DFT results

Cu2ZnSnS4 [Pmn2_1] | r2SCAN meta-GGA | calculated electronic band gap: 0.42 eV